Relaxed structures from a DFT study of Li on Ga's site at the threading edge (a-type) dislocation in GaN (P63mc)

They can include metastable forms and reference structures, such as a clean host or a free molecule. Learned potentials proposed many of the starting structures, and made any amorphous part.

The defect in the dipole's cell (Ga339LiN340, charge -2), relaxed in r2SCAN:
680
Lattice="27.1054 0 -0.0001 1.511 27.6512 -0.0001 0 0 10.3674" pbc="T T T"
Ga 19.52 1.546 0.001
Ga 22.857 1.596 0.007
Ga 26.246 1.75 0.01
Ga 2.556 1.935 0.009
Ga 9.43 1.945 0
Ga 5.997 2.122 0.002
Ga 21.162 4.276 0.003
Ga 24.464 4.351 0.005
Ga 0.709 4.508 0.005
Ga 4.121 4.737 0.01
Ga 7.868 4.754 0.005
Ga 19.521 7.012 -0.001
Ga 22.718 7.035 0.004
Ga 25.909 7.147 0.007
Ga 1.943 7.356 0.008
Ga 21.071 9.774 0.002
Ga 24.162 9.853 0.012
Ga 27.19 10.051 0.016
Ga 3.008 10.382 0.01
Ga 8.968 10.42 0
Ga 22.574 12.57 0.008
Ga 25.578 12.775 0.02
Ga 1.435 13.068 0.019
Ga 4.446 13.273 0.014
Ga 7.512 13.292 0.007
Ga 23.996 15.479 0.03
Ga 26.963 15.782 0.03
Ga 2.884 15.981 0.023
Ga 9.047 16.019 0.004
Ga 5.964 16.061 0.014
Ga 22.36 18.154 0.04
Ga 1.251 18.688 0.036
Ga 4.369 18.799 0.021
Ga 7.505 18.818 0.009
Ga 26.472 21.335 0.04
Ga 2.646 21.491 0.024
Ga 9.121 21.542 -0.001
Ga 5.892 21.559 0.012
Ga 24.526 23.893 0.028
Ga 27.941 24.097 0.021
Ga 4.197 24.243 0.013
Ga 7.51 24.284 0.004
Ga 22.714 26.485 0.007
Ga 26.134 26.656 0.016
Ga 2.442 26.841 0.013
Ga 5.837 26.993 0.007
Ga 9.18 26.991 0
Ga 25.298 18.488 0.065
Ga 23.092 21.094 0.09
N 19.573 17.956 1.762
N 18.561 21.225 1.795
N 17.974 9.805 1.939
N 21.077 9.77 1.946
N 14.901 9.947 1.94
N 11.874 10.145 1.943
N 3.032 10.382 1.939
N 8.94 10.421 1.929
N 5.985 10.655 1.912
N 19.521 12.541 1.921
N 22.576 12.566 1.942
N 16.492 12.688 1.921
N 13.503 12.915 1.933
N 10.528 13.138 1.937
N 4.433 13.299 1.945
N 7.522 13.318 1.938
N 21.044 15.244 1.902
N 18.023 15.391 1.884
N 15.075 15.684 1.912
N 12.08 15.881 1.931
N 9.052 16.034 1.943
N 16.694 18.45 1.874
N 13.679 18.623 1.917
N 10.618 18.759 1.939
N 15.483 21.304 1.904
N 12.309 21.45 1.935
N 17.496 23.914 1.945
N 14.129 24.068 1.943
N 19.524 1.53 1.966
N 16.192 1.59 1.964
N 22.859 1.572 1.973
N 26.251 1.724 1.975
N 12.815 1.751 1.962
N 2.562 1.913 1.976
N 9.421 1.929 1.968
N 5.996 2.091 1.979
N 17.882 4.276 1.961
N 21.166 4.261 1.964
N 24.474 4.333 1.969
N 14.586 4.371 1.961
N 0.731 4.495 1.974
N 11.241 4.538 1.965
N 4.169 4.711 1.981
N 7.818 4.73 1.977
N 19.524 7.004 1.955
N 22.734 7.026 1.96
N 16.321 7.069 1.952
N 25.956 7.142 1.965
N 13.118 7.211 1.955
N 2.092 7.363 1.965
N 9.89 7.415 1.956
N 5.21 7.801 1.962
N 6.779 7.811 1.96
N 24.172 9.853 1.955
N 27.208 10.059 1.958
N 25.574 12.787 1.959
N 1.43 13.076 1.957
N 23.995 15.501 1.957
N 26.959 15.798 1.97
N 2.877 15.997 1.961
N 5.963 16.073 1.953
N 22.377 18.226 1.974
N 25.312 18.508 1.994
N 1.258 18.7 1.975
N 4.371 18.804 1.964
N 7.504 18.823 1.953
N 23.154 21.082 2.047
N 26.509 21.334 1.981
N 2.661 21.484 1.974
N 9.11 21.54 1.952
N 5.894 21.554 1.964
N 21.021 23.644 1.977
N 24.545 23.867 1.992
N 27.956 24.077 1.981
N 4.201 24.226 1.974
N 10.806 24.215 1.955
N 7.508 24.272 1.965
N 19.35 26.467 1.965
N 22.715 26.456 1.977
N 15.933 26.649 1.957
N 26.139 26.628 1.979
N 2.446 26.815 1.976
N 12.552 26.819 1.959
N 5.834 26.972 1.974
N 9.18 26.972 1.968
Li 19.496 19.71 2.304
Ga 20.989 17.058 2.542
Ga 18.067 17.242 2.519
Ga 15.149 17.544 2.549
Ga 17.034 20.293 2.524
Ga 17.852 0.665 2.591
Ga 21.192 0.659 2.597
Ga 14.471 0.826 2.589
Ga 24.582 0.814 2.602
Ga 0.889 0.999 2.604
Ga 11.087 1.003 2.592
Ga 4.31 1.173 2.598
Ga 7.683 1.174 2.593
Ga 16.218 3.433 2.591
Ga 19.521 3.374 2.594
Ga 22.83 3.416 2.599
Ga 12.881 3.588 2.592
Ga 26.184 3.561 2.602
Ga 2.483 3.752 2.606
Ga 9.5 3.77 2.598
Ga 5.996 3.969 2.603
Ga 17.908 6.119 2.592
Ga 21.134 6.103 2.596
Ga 14.685 6.215 2.591
Ga 24.373 6.174 2.6
Ga 0.528 6.332 2.602
Ga 11.449 6.378 2.592
Ga 3.817 6.535 2.602
Ga 8.174 6.556 2.598
Ga 19.518 8.846 2.592
Ga 16.399 8.914 2.59
Ga 22.648 8.867 2.6
Ga 25.756 8.981 2.608
Ga 13.322 9.056 2.592
Ga 1.696 9.192 2.61
Ga 10.29 9.25 2.598
Ga 4.608 9.559 2.602
Ga 7.376 9.575 2.597
Ga 17.974 11.645 2.58
Ga 21.054 11.607 2.59
Ga 24.13 11.689 2.607
Ga 14.941 11.796 2.581
Ga 27.142 11.908 2.61
Ga 11.945 12.002 2.587
Ga 2.999 12.207 2.609
Ga 8.971 12.246 2.596
Ga 5.983 12.413 2.603
Ga 19.499 14.372 2.558
Ga 22.57 14.39 2.603
Ga 16.49 14.532 2.561
Ga 25.556 14.633 2.616
Ga 13.526 14.772 2.573
Ga 1.42 14.913 2.616
Ga 10.529 14.974 2.589
Ga 4.436 15.106 2.61
Ga 7.503 15.125 2.601
Ga 23.921 17.337 2.638
Ga 26.89 17.638 2.638
Ga 12.122 17.723 2.577
Ga 2.839 17.823 2.617
Ga 5.944 17.896 2.605
Ga 9.052 17.86 2.593
Ga 24.95 20.318 2.642
Ga 13.871 20.456 2.557
Ga 28.18 20.524 2.614
Ga 4.296 20.632 2.605
Ga 10.695 20.59 2.58
Ga 7.503 20.653 2.595
Ga 19.149 22.86 2.551
Ga 22.863 22.902 2.633
Ga 15.773 23.114 2.55
Ga 26.308 23.147 2.621
Ga 2.56 23.312 2.608
Ga 12.439 23.278 2.574
Ga 5.866 23.386 2.599
Ga 9.148 23.373 2.588
Ga 21.021 25.524 2.591
Ga 17.598 25.716 2.583
Ga 24.463 25.706 2.602
Ga 14.21 25.893 2.58
Ga 27.884 25.907 2.606
Ga 4.169 26.063 2.601
Ga 7.509 26.113 2.594
Ga 10.841 26.052 2.587
Ga 21.876 19.843 3.059
N 19.918 19.83 4.058
N 18.087 17.228 4.45
N 17.911 6.123 4.546
N 21.128 6.109 4.55
N 14.708 6.214 4.544
N 11.532 6.365 4.543
N 3.563 6.493 4.532
N 8.436 6.514 4.527
N 19.515 8.836 4.537
N 16.401 8.901 4.533
N 22.644 8.856 4.544
N 13.338 9.039 4.534
N 25.743 8.964 4.549
N 1.665 9.165 4.545
N 10.33 9.224 4.535
N 4.537 9.542 4.515
N 7.451 9.558 4.511
N 17.966 11.625 4.519
N 21.056 11.585 4.529
N 24.143 11.663 4.545
N 14.934 11.777 4.523
N 27.166 11.87 4.55
N 11.939 11.977 4.531
N 3.002 12.195 4.54
N 8.976 12.236 4.529
N 5.987 12.374 4.524
N 19.503 14.34 4.491
N 22.596 14.354 4.533
N 16.488 14.516 4.5
N 13.512 14.743 4.518
N 10.52 14.957 4.53
N 4.453 15.085 4.544
N 7.498 15.105 4.536
N 21.082 17.015 4.467
N 24.081 17.204 4.548
N 15.138 17.51 4.493
N 12.114 17.706 4.524
N 9.048 17.848 4.538
N 5.953 17.886 4.549
N 17.017 20.264 4.48
N 13.864 20.453 4.517
N 10.692 20.59 4.537
N 7.51 20.656 4.549
N 19.203 22.951 4.524
N 15.77 23.142 4.524
N 12.434 23.299 4.54
N 14.205 25.927 4.546
N 17.849 0.693 4.558
N 21.198 0.696 4.564
N 14.471 0.853 4.554
N 24.59 0.858 4.565
N 0.893 1.039 4.567
N 11.085 1.032 4.556
N 4.317 1.211 4.569
N 7.677 1.209 4.565
N 19.52 3.393 4.556
N 22.829 3.44 4.56
N 16.218 3.451 4.553
N 12.888 3.604 4.553
N 26.18 3.586 4.562
N 2.473 3.77 4.57
N 9.512 3.783 4.563
N 5.997 4.031 4.579
N 24.35 6.178 4.553
N 0.45 6.323 4.552
N 25.618 14.563 4.551
N 1.446 14.891 4.555
N 26.943 17.617 4.575
N 2.868 17.808 4.559
N 25.202 20.355 4.569
N 1.169 20.532 4.567
N 4.328 20.637 4.559
N 22.917 22.966 4.601
N 26.341 23.207 4.588
N 2.577 23.345 4.572
N 5.872 23.407 4.561
N 9.146 23.39 4.551
N 21.04 25.567 4.568
N 17.602 25.745 4.55
N 24.481 25.771 4.568
N 27.898 25.96 4.569
N 4.179 26.101 4.567
N 7.509 26.14 4.56
N 10.833 26.082 4.553
N 22.532 19.756 4.739
Ga 19.688 18.202 4.993
Ga 18.844 21.045 4.98
Ga 4.883 7.719 5.098
Ga 7.11 7.733 5.094
Ga 18.06 15.439 5.131
Ga 15.087 15.672 5.149
Ga 16.75 18.426 5.102
Ga 15.543 21.291 5.141
Ga 19.521 1.545 5.185
Ga 16.192 1.604 5.18
Ga 22.858 1.597 5.19
Ga 12.824 1.766 5.181
Ga 26.248 1.754 5.193
Ga 2.559 1.939 5.192
Ga 9.43 1.947 5.184
Ga 5.999 2.124 5.186
Ga 17.882 4.288 5.182
Ga 21.161 4.276 5.186
Ga 14.594 4.382 5.179
Ga 24.464 4.35 5.189
Ga 0.711 4.509 5.188
Ga 11.265 4.545 5.179
Ga 4.123 4.738 5.193
Ga 7.868 4.755 5.189
Ga 19.521 7.011 5.183
Ga 22.718 7.033 5.188
Ga 16.334 7.074 5.179
Ga 25.909 7.144 5.191
Ga 13.167 7.21 5.178
Ga 1.946 7.353 5.191
Ga 10.043 7.404 5.182
Ga 17.973 9.809 5.178
Ga 21.071 9.772 5.185
Ga 24.163 9.848 5.196
Ga 14.911 9.946 5.177
Ga 27.195 10.042 5.199
Ga 11.896 10.134 5.181
Ga 3.01 10.381 5.193
Ga 8.969 10.42 5.184
Ga 5.989 10.58 5.178
Ga 19.518 12.55 5.169
Ga 22.576 12.562 5.193
Ga 16.498 12.698 5.165
Ga 25.593 12.752 5.202
Ga 13.504 12.902 5.17
Ga 1.438 13.065 5.2
Ga 10.528 13.129 5.182
Ga 4.449 13.271 5.197
Ga 7.514 13.291 5.19
Ga 21.034 15.272 5.162
Ga 24.043 15.429 5.212
Ga 26.973 15.779 5.207
Ga 12.086 15.868 5.172
Ga 2.892 15.98 5.205
Ga 9.049 16.018 5.187
Ga 5.968 16.06 5.197
Ga 25.326 18.51 5.21
Ga 13.71 18.609 5.156
Ga 1.281 18.694 5.214
Ga 10.629 18.749 5.178
Ga 4.383 18.8 5.203
Ga 7.511 18.818 5.192
Ga 12.331 21.449 5.167
Ga 26.638 21.37 5.225
Ga 2.705 21.501 5.206
Ga 9.122 21.544 5.183
Ga 5.91 21.562 5.195
Ga 21.047 23.658 5.186
Ga 17.539 23.875 5.155
Ga 24.564 23.932 5.213
Ga 14.15 24.077 5.164
Ga 27.969 24.124 5.206
Ga 10.814 24.228 5.177
Ga 4.209 24.253 5.197
Ga 7.514 24.288 5.188
Ga 19.35 26.474 5.176
Ga 22.718 26.482 5.187
Ga 15.948 26.654 5.177
Ga 26.144 26.669 5.197
Ga 12.559 26.838 5.179
Ga 2.45 26.851 5.196
Ga 5.841 26.998 5.19
Ga 9.181 26.993 5.184
Ga 22.504 18.023 5.26
Ga 23.508 21.165 5.256
N 19.592 18.125 6.962
N 16.687 18.442 7.045
N 18.597 21.142 6.98
N 16.194 1.586 7.147
N 12.818 1.748 7.147
N 17.882 4.276 7.145
N 21.165 4.262 7.148
N 14.586 4.37 7.145
N 11.242 4.537 7.149
N 19.524 7.005 7.138
N 22.734 7.027 7.144
N 16.322 7.071 7.136
N 25.956 7.142 7.149
N 13.119 7.212 7.139
N 2.093 7.362 7.149
N 9.891 7.415 7.14
N 5.211 7.8 7.146
N 6.78 7.811 7.144
N 17.975 9.81 7.123
N 21.077 9.773 7.13
N 24.171 9.854 7.14
N 14.904 9.952 7.124
N 11.876 10.146 7.127
N 27.212 10.052 7.142
N 3.034 10.38 7.123
N 8.941 10.421 7.113
N 5.987 10.654 7.096
N 19.525 12.552 7.105
N 22.574 12.575 7.127
N 16.501 12.701 7.106
N 25.584 12.77 7.143
N 13.506 12.915 7.116
N 1.434 13.071 7.14
N 10.53 13.137 7.121
N 4.436 13.297 7.129
N 7.524 13.317 7.122
N 21.036 15.281 7.083
N 18.049 15.422 7.064
N 24.03 15.464 7.148
N 15.08 15.684 7.095
N 12.085 15.881 7.115
N 2.885 15.995 7.145
N 9.055 16.033 7.127
N 5.968 16.072 7.137
N 13.682 18.623 7.1
N 4.385 18.805 7.148
N 7.51 18.823 7.137
N 10.621 18.759 7.123
N 15.479 21.307 7.095
N 9.115 21.541 7.137
N 12.31 21.451 7.121
N 5.907 21.556 7.149
N 17.508 23.882 7.122
N 14.132 24.067 7.127
N 10.808 24.215 7.139
N 7.511 24.274 7.149
N 19.354 26.457 7.148
N 15.94 26.637 7.142
N 12.553 26.819 7.143
N 19.523 1.529 7.15
N 22.86 1.574 7.156
N 26.255 1.73 7.158
N 2.565 1.915 7.16
N 9.422 1.929 7.152
N 5.997 2.092 7.163
N 24.474 4.334 7.153
N 0.733 4.497 7.157
N 4.17 4.712 7.165
N 7.819 4.73 7.161
N 26.972 15.787 7.152
N 22.503 18.085 7.157
N 25.36 18.508 7.166
N 1.289 18.703 7.158
N 23.54 21.204 7.194
N 26.616 21.353 7.184
N 2.699 21.492 7.161
N 21.048 23.634 7.159
N 24.578 23.912 7.177
N 27.973 24.093 7.166
N 4.209 24.231 7.158
N 22.72 26.46 7.16
N 26.15 26.642 7.162
N 2.452 26.822 7.16
N 5.837 26.974 7.158
N 9.182 26.973 7.152
Ga 19.931 19.94 7.58
Ga 22.166 19.952 7.577
Ga 19.509 14.382 7.746
Ga 16.506 14.549 7.741
Ga 21.016 17.095 7.724
Ga 18.079 17.269 7.662
Ga 15.147 17.54 7.733
Ga 17.002 20.265 7.682
Ga 13.866 20.454 7.745
Ga 19.163 22.875 7.712
Ga 15.769 23.113 7.741
Ga 17.852 0.661 7.773
Ga 21.192 0.663 7.78
Ga 14.475 0.819 7.773
Ga 24.586 0.823 7.787
Ga 0.891 1.004 7.789
Ga 11.088 1.002 7.776
Ga 4.311 1.174 7.782
Ga 7.684 1.174 7.777
Ga 16.218 3.432 7.775
Ga 19.52 3.374 7.778
Ga 22.83 3.418 7.782
Ga 12.883 3.586 7.776
Ga 26.186 3.565 7.786
Ga 2.484 3.754 7.79
Ga 9.501 3.77 7.782
Ga 5.997 3.969 7.787
Ga 17.908 6.119 7.776
Ga 21.134 6.104 7.78
Ga 14.686 6.215 7.774
Ga 24.372 6.175 7.784
Ga 0.528 6.333 7.786
Ga 11.45 6.378 7.775
Ga 3.818 6.535 7.787
Ga 8.176 6.556 7.781
Ga 19.518 8.848 7.776
Ga 16.401 8.916 7.773
Ga 22.647 8.868 7.784
Ga 25.755 8.981 7.792
Ga 13.324 9.059 7.776
Ga 1.699 9.189 7.795
Ga 10.292 9.25 7.782
Ga 4.609 9.558 7.786
Ga 7.378 9.575 7.781
Ga 21.054 11.61 7.774
Ga 17.978 11.651 7.763
Ga 24.127 11.692 7.791
Ga 14.947 11.803 7.764
Ga 27.15 11.898 7.796
Ga 11.948 12.002 7.771
Ga 3.003 12.204 7.792
Ga 8.973 12.245 7.78
Ga 5.986 12.412 7.787
Ga 22.567 14.404 7.78
Ga 25.58 14.606 7.804
Ga 13.531 14.772 7.757
Ga 1.431 14.907 7.798
Ga 10.533 14.973 7.772
Ga 4.443 15.104 7.794
Ga 7.507 15.124 7.785
Ga 24.017 17.285 7.839
Ga 26.927 17.631 7.804
Ga 12.124 17.722 7.76
Ga 2.858 17.819 7.8
Ga 5.953 17.894 7.789
Ga 9.056 17.859 7.777
Ga 1.134 20.525 7.812
Ga 4.316 20.633 7.794
Ga 10.697 20.59 7.766
Ga 7.51 20.653 7.781
Ga 22.919 22.919 7.814
Ga 26.325 23.162 7.799
Ga 2.569 23.317 7.792
Ga 12.44 23.278 7.758
Ga 5.87 23.388 7.783
Ga 9.15 23.373 7.773
Ga 21.032 25.524 7.769
Ga 17.604 25.7 7.763
Ga 24.475 25.73 7.793
Ga 14.211 25.891 7.765
Ga 27.89 25.916 7.793
Ga 4.172 26.067 7.786
Ga 7.511 26.114 7.779
Ga 10.842 26.052 7.771
Ga 25.106 20.319 7.852
N 21.051 17.001 9.634
N 18.063 17.228 9.589
N 20.22 19.846 9.641
N 17.118 20.244 9.64
N 17.846 0.698 9.74
N 21.198 0.696 9.748
N 14.471 0.851 9.736
N 11.085 1.03 9.74
N 7.677 1.207 9.748
N 19.52 3.394 9.739
N 22.83 3.439 9.744
N 16.217 3.453 9.736
N 12.888 3.603 9.737
N 26.178 3.583 9.747
N 9.512 3.782 9.747
N 17.911 6.123 9.729
N 21.128 6.11 9.733
N 14.708 6.215 9.727
N 24.35 6.179 9.737
N 0.448 6.323 9.736
N 11.531 6.365 9.726
N 3.561 6.493 9.716
N 8.435 6.514 9.711
N 19.515 8.837 9.72
N 16.4 8.902 9.717
N 22.644 8.858 9.728
N 13.337 9.04 9.718
N 25.742 8.967 9.732
N 1.66 9.17 9.731
N 10.33 9.225 9.719
N 4.536 9.543 9.699
N 7.45 9.559 9.694
N 17.965 11.624 9.702
N 21.055 11.588 9.713
N 24.14 11.67 9.728
N 14.933 11.778 9.706
N 27.154 11.884 9.737
N 11.938 11.977 9.715
N 2.998 12.197 9.724
N 8.975 12.237 9.712
N 5.984 12.375 9.708
N 19.495 14.341 9.677
N 22.587 14.363 9.71
N 16.486 14.518 9.679
N 25.581 14.603 9.743
N 13.511 14.744 9.701
N 1.434 14.896 9.738
N 10.518 14.959 9.714
N 4.446 15.087 9.729
N 7.495 15.106 9.72
N 15.14 17.513 9.679
N 12.115 17.708 9.707
N 2.847 17.811 9.745
N 9.045 17.849 9.722
N 5.944 17.888 9.734
N 21.782 19.871 9.672
N 13.898 20.451 9.704
N 4.293 20.637 9.749
N 10.7 20.59 9.722
N 7.501 20.656 9.736
N 19.217 22.95 9.681
N 15.783 23.132 9.71
N 12.438 23.295 9.723
N 5.864 23.403 9.745
N 9.145 23.388 9.734
N 21.033 25.584 9.747
N 17.604 25.74 9.729
N 14.207 25.921 9.73
N 7.507 26.136 9.744
N 10.834 26.079 9.737
N 24.586 0.849 9.751
N 0.889 1.032 9.753
N 4.315 1.208 9.754
N 2.472 3.768 9.754
N 5.996 4.03 9.763
N 23.964 17.302 9.77
N 26.902 17.62 9.752
N 24.907 20.314 9.811
N 28.173 20.526 9.769
N 22.848 22.949 9.785
N 26.297 23.177 9.766
N 2.558 23.334 9.756
N 24.467 25.749 9.762
N 27.886 25.942 9.757
N 4.173 26.094 9.752
Ga 4.882 7.72 10.282
Ga 7.108 7.733 10.277
Ga 16.496 12.699 10.347
Ga 18.051 15.435 10.322
Ga 15.085 15.671 10.336
Ga 19.631 18.068 10.287
Ga 16.749 18.419 10.305
Ga 13.711 18.608 10.343
Ga 18.851 21.104 10.32
Ga 15.596 21.277 10.326
Ga 16.191 1.607 10.365
Ga 12.824 1.765 10.365
Ga 17.882 4.288 10.366
Ga 14.594 4.383 10.363
Ga 11.265 4.545 10.362
Ga 16.334 7.074 10.363
Ga 13.167 7.211 10.361
Ga 10.042 7.404 10.366
Ga 17.972 9.809 10.361
Ga 14.91 9.946 10.36
Ga 11.896 10.135 10.365
Ga 5.987 10.58 10.362
Ga 19.515 12.549 10.354
Ga 13.503 12.902 10.355
Ga 10.527 13.129 10.365
Ga 21.028 15.266 10.352
Ga 12.084 15.868 10.356
Ga 10.628 18.749 10.363
Ga 12.348 21.446 10.351
Ga 21.02 23.691 10.365
Ga 17.544 23.875 10.353
Ga 14.156 24.069 10.351
Ga 10.815 24.225 10.361
Ga 19.345 26.483 10.361
Ga 15.949 26.652 10.361
Ga 12.56 26.834 10.363
